First-principles data

compound, system, method, remark, "O K-edge XANES onset shift (same atom, with defect minus without) [eV]", shift in the center of gravity of the O K-edge absorption relative to the same atom without the defect [eV]
amorphous InGaZnO₄ with a low mass density of 5.53 g cm⁻³, "O atom (of a hydroxyl; neighbours Zn at 2.12 Å (which has 4 O), In at 2.17 Å (5 O), In at 2.21 Å (6 O); H at 0.986 Å; 0.99 Å from the defect) at interstitial H (charge +1; as a hydroxyl; nearest metals In at 2.5 Å, Zn at 2.6 Å, In at 2.6 Å, Zn at 2.7 Å and Ga at 2.9 Å)", r²SCAN with half a core hole, such values missed their lab check; a learned potential made the glass; includes a lasting rearrangement of the glass, 1.68, 1.41
amorphous In-Ga-Zn oxide (In:Ga:Zn = 2:1:2), "O atom (neighbours Ga at 1.82 Å (which has 4 O), Zn at 2.01 Å (4 O), In at 2.08 Å (4 O); 2.77 Å from the defect) at an O vacancy (charge +2; the missing O was bonded to 1 Ga and 3 Zn; nearest metals Ga at 2.1 Å, Zn at 2.2 Å, Zn at 2.3 Å, Zn at 2.7 Å and Zn at 3.2 Å)", LAK with a full core hole on r²SCAN geometries, such values missed their lab check; a learned potential made the glass; includes a lasting rearrangement of the glass, -0.17, 0.10
"amorphous multicomponent oxide with In, Ga and Zn cations in a mole ratio of 4:1:1", "O atom (neighbours In at 2.06 Å (which has 5 O), In at 2.12 Å (5 O), In at 2.14 Å (5 O); 2.24 Å from the defect) at an O vacancy (charge +2; the missing O was bonded to 4 In; nearest metals In at 2.3 Å, In at 2.3 Å, In at 2.5 Å, In at 2.6 Å and Ga at 3.7 Å)", r²SCAN with a full core hole, such values missed their lab check; a learned potential made the glass, 0.00, -0.15
"amorphous multicomponent oxide with In, Ga and Zn cations in a mole ratio of 5:1:3", "O atom (neighbours Zn at 1.92 Å (which has 4 O), Ga at 1.94 Å (5 O), In at 2.19 Å (5 O), In at 2.35 Å (6 O); 3.21 Å from the defect) at an O vacancy (charge +2; the missing O was bonded to 1 Ga and 2 Zn; nearest metals Zn at 2.4 Å, Ga at 2.5 Å, Zn at 2.7 Å, Zn at 3.0 Å and Zn at 3.4 Å)", LAK with a full core hole on r²SCAN geometries, such values missed their lab check; a learned potential made the glass; includes a lasting rearrangement of the glass, -0.58, 0.34
non-crystalline In-Zn oxide of metal composition In:Zn = 1:1, "O atom (neighbours Zn at 1.94 Å (which has 3 O), Zn at 2.03 Å (4 O), Zn at 2.04 Å (4 O), In at 2.10 Å (5 O); 1.7 Å from the defect) at an O vacancy (charge +2; the missing O was bonded to 1 In and 3 Zn; nearest metals Zn at 2.0 Å, Zn at 2.2 Å, Zn at 2.5 Å, In at 2.6 Å and Zn at 3.4 Å)", LAK with a full core hole on r²SCAN geometries, such values missed their lab check; a learned potential made the glass, 0.24, 0.01
amorphous In-Ga-Zn oxide (In:Ga:Zn = 1:3:6), "O atom (of a hydroxyl; neighbours Zn at 1.94 Å (which has 3 O), Zn at 2.01 Å (4 O), Zn at 2.15 Å (4 O); H at 0.994 Å; 0.99 Å from the defect) at interstitial H (charge +1; as a hydroxyl; nearest metals Zn at 2.4 Å, Zn at 2.5 Å, Zn at 2.5 Å, Zn at 2.6 Å and Ga at 2.8 Å)", LAK with a full core hole on r²SCAN geometries, such values missed their lab check; a learned potential made the glass, 2.30, 1.07
non-crystalline In₂O₃, "O atom (of a hydroxyl; neighbours In at 2.27 Å (which has 6 O), In at 2.33 Å (6 O); H at 0.978 Å; 0.98 Å from the defect) at interstitial H (charge +1; as a hydroxyl; nearest metals In at 2.6 Å, In at 2.8 Å, In at 2.9 Å, In at 3.2 Å and In at 3.3 Å)", r²SCAN with a full core hole, such values missed their lab check; a learned potential made the glass, 2.19, 0.60
"amorphous multicomponent oxide with In, Ga and Zn cations in a mole ratio of 1:1:4", "O atom (neighbours Zn at 1.91 Å (which has 4 O), Zn at 1.93 Å (4 O), Zn at 2.02 Å (3 O), Zn at 2.14 Å (3 O); 2.83 Å from the defect) at an O vacancy (charge 0; the missing O was bonded to 4 Zn; nearest metals Zn at 1.7 Å, Zn at 1.9 Å, Zn at 1.9 Å, Zn at 3.0 Å and In at 3.4 Å)", r²SCAN with half a core hole, such values missed their lab check; a learned potential made the glass, -0.91, -0.23
"amorphous multicomponent oxide with In, Ga and Zn cations in a mole ratio of 3:1:1", "O atom (neighbours Ga at 1.92 Å (which has 4 O), Zn at 1.99 Å (4 O), In at 2.15 Å (5 O), In at 2.48 Å (6 O); 2.55 Å from the defect) at an O vacancy (charge 0; the missing O was bonded to 2 In, 1 Ga and 1 Zn; nearest metals In at 1.4 Å, Ga at 1.7 Å, Zn at 2.5 Å, In at 2.5 Å and In at 3.7 Å)", r²SCAN with a full core hole, such values missed their lab check; a learned potential made the glass, -0.09, -0.24
"amorphous multicomponent oxide with In, Ga and Zn cations in a mole ratio of 3:1:2", "O atom (neighbours Zn at 1.83 Å (which has 3 O), In at 2.09 Å (5 O), In at 2.11 Å (6 O); 2.98 Å from the defect) at an O vacancy (charge +2; the missing O was bonded to 2 In and 2 Zn; nearest metals Zn at 1.9 Å, In at 2.2 Å, In at 2.3 Å, Zn at 2.5 Å and In at 3.6 Å)", r²SCAN with a full core hole, such values missed their lab check; a learned potential made the glass, 0.14, 0.06
"amorphous multicomponent oxide with In, Ga and Zn cations in a mole ratio of 1:3:2", "O atom (of a hydroxyl; neighbours Zn at 2.08 Å (which has 5 O), In at 2.27 Å (6 O), In at 2.32 Å (6 O); H at 0.971 Å; 0.97 Å from the defect) at interstitial H (charge +1; as a hydroxyl; nearest metals Zn at 2.4 Å, In at 2.5 Å, In at 2.8 Å, Ga at 2.9 Å and Zn at 2.9 Å)", r²SCAN with half a core hole, such values missed their lab check; a learned potential made the glass, 2.41, 1.32
"amorphous multicomponent oxide with In, Ga and Zn cations in a mole ratio of 1:2:1", "O atom (of a hydroxyl; neighbours In at 2.12 Å (which has 6 O), In at 2.31 Å (6 O); H at 0.967 Å; 0.97 Å from the defect) at interstitial H (charge +1; as a hydroxyl; nearest metals In at 2.7 Å, Ga at 2.9 Å, In at 2.9 Å, Ga at 3.2 Å and Ga at 3.3 Å)", LAK with a full core hole on r²SCAN geometries, such values missed their lab check; a learned potential made the glass; includes a lasting rearrangement of the glass, 1.79, 0.36
amorphous In-Ga oxide (In:Ga = 1:1), "O atom (of a hydroxyl; neighbours Ga at 1.86 Å (which has 4 O), In at 2.14 Å (5 O); H at 1.038 Å; 1.04 Å from the defect) at interstitial H (charge +1; as a hydroxyl; nearest metals Ga at 2.4 Å, In at 2.7 Å, Ga at 2.8 Å, In at 2.9 Å and In at 3.1 Å)", r²SCAN with a full core hole, such values missed their lab check; a learned potential made the glass; includes a lasting rearrangement of the glass, 1.50, 1.36
amorphous In-Zn oxide (In:Zn = 1:3), "O atom (neighbours Zn at 1.95 Å (which has 4 O), Zn at 2.00 Å (4 O), Zn at 2.02 Å (4 O), Zn at 2.12 Å (3 O); 3.7 Å from the defect) at an O vacancy (charge 0; the missing O was bonded to 2 In and 2 Zn; nearest metals In at 1.4 Å, Zn at 2.1 Å, In at 2.7 Å, Zn at 3.2 Å and Zn at 3.3 Å)", r²SCAN with a full core hole, such values missed their lab check; a learned potential made the glass; includes a lasting rearrangement of the glass, -0.04, -0.14
"amorphous multicomponent oxide with In, Ga and Zn cations in a mole ratio of 10:1:1", "O atom (of a hydroxyl; neighbours Zn at 2.08 Å (which has 4 O), In at 2.18 Å (5 O), In at 2.35 Å (6 O); H at 0.985 Å; 0.99 Å from the defect) at interstitial H (charge +1; as a hydroxyl; nearest metals In at 2.5 Å, In at 2.7 Å, Zn at 2.7 Å, In at 2.9 Å and In at 3.1 Å)", r²SCAN with half a core hole, such values missed their lab check; a learned potential made the glass, 2.43, 1.16
"amorphous multicomponent oxide with In, Ga and Zn cations in a mole ratio of 5:1:6", "O atom (neighbours Ga at 2.02 Å (which has 4 O), Zn at 2.03 Å (4 O), In at 2.14 Å (5 O), In at 2.15 Å (5 O); 2.39 Å from the defect) at an O vacancy (charge 0; the missing O was bonded to 1 In, 1 Ga and 2 Zn; nearest metals Ga at 1.7 Å, In at 1.8 Å, Zn at 1.9 Å, Zn at 2.8 Å and Zn at 2.9 Å)", r²SCAN with a full core hole, such values missed their lab check; a learned potential made the glass, -0.22, 0.01